At the hybrid DFT (HSE06) level, a pair made of a Be substitutional on Al and a Be substitutional on Al (Be_Al–Be_Al) in wurtzite AlN (P6₃mc, No. 186) (charge -1, spin 1/2, about Cs symmetry, nucleus: Al with 4 N at 1.87 to 1.91 Å, 1.88 Å from the atom with the most spin, mean of 2 alike) (remark: the isotropic part lacks core polarization) shows an isotropic ²⁷Al hyperfine coupling a of -30.0 MHz and an axial ²⁷Al hyperfine coupling b (A∥ = a + 2b) of 1.04 MHz.
At the r2SCAN on HSE06 geometries level, a Cr substitutional on Al (Cr_Al) in alpha-Al₂O₃ (charge +1, spin 1, about C1 symmetry, nucleus: Al with 6 O at 1.85 to 1.96 Å, 3.27 Å from the atom with the most spin) (remark: the isotropic part lacks core polarization) shows an isotropic ²⁷Al hyperfine coupling a of 5.62 MHz and an axial ²⁷Al hyperfine coupling b (A∥ = a + 2b) of 0.88 MHz.